Simulation summary

| compound | space group | system | theory | remark | result |
|---|---|---|---|---|---|
| Sc5Rh4Sn | P4/mmm | (110) surface, 6.7 Å film | HSE06 | - | D(E) averaged from about 0.2 eV below to about 0.2 eV above EF 0.482 states/eV per atom |
| ZrPdAg | P6₃/mmc, No. 194 | (112̄0) surface plane, t_film = 9.4 Å | HSE06 | - | D(E) averaged from about 0.2 eV below to about 0.2 eV above EF 0.742 states/eV per atom |
| Sc4Pd2Ag | R-3m | - | r²SCAN+rVV10 | - | D(E) averaged from about 0.2 eV below to about 0.2 eV above EF 0.746 states/eV per atom |
| iron chromium sulfide | C2/m, No. 12 | (0 0 1) surface plane, t_film = 10.2 Å | r2SCAN | doubtful | D(E) averaged from about 0.2 eV below to about 0.2 eV above EF 0.398 states/eV per atom; electron spin polarization in an energy window around EF 77.16 % |
| Ta₃Mo | Pmma, No. 51 | (1 0 0) surface plane, t_film = 11.5 Å | r2SCAN | - | D(E) averaged from about 0.2 eV below to about 0.2 eV above EF 1.042 states/eV per atom |
| CuInGa₃ | P2₁/m, No. 11 | (1 0 0) surface plane, t_film = 11.9 Å | r2SCAN | - | D(E) averaged from about 0.2 eV below to about 0.2 eV above EF 0.321 states/eV per atom |
| Rh₂Co | - | (0001) slab, t_film ≈ 13 Å, surface ∥ parent {111}_cubic | PBEsol | - | D(E) averaged from about 0.2 eV below to about 0.2 eV above EF 1.540 states/eV per atom; electron spin polarization in an energy window around EF -16.37 %; largest local spin magnetic moment μ_spin 1.740 Bohr magnetons |
| Ru₂Si | Pnma, No. 62 | (0 1 0) surface plane, t_film = 6.0 Å | BEEF-vdW | - | D(E) averaged from about 0.2 eV below to about 0.2 eV above EF 0.996 states/eV per atom |
| SnGeTe₃ | Ima2, No. 46 | (0 1 0) surface plane, t_film = 6.3 Å | LDA | - | D(E) averaged from about 0.2 eV below to about 0.2 eV above EF 0.313 states/eV per atom |
| Zr₂Pd₂Au | Cmcm, No. 63 | (0 0 1) surface plane, t_film = 9.7 Å | BEEF-vdW | - | D(E) averaged from about 0.2 eV below to about 0.2 eV above EF 0.826 states/eV per atom |
| LaRhGe | C2/m, No. 12 | (0 1 0) surface plane, t_film = 8.8 Å | r2SCAN | - | D(E) averaged from about 0.2 eV below to about 0.2 eV above EF 0.732 states/eV per atom |
| FeCo5 | P4/mmm | (110) surface, 3.5 Å film | r2SCAN | - | D(E) averaged from about 0.2 eV below to about 0.2 eV above EF 0.806 states/eV per atom; electron spin polarization in an energy window around EF -65.49 %; largest local spin magnetic moment μ_spin 3.077 Bohr magnetons |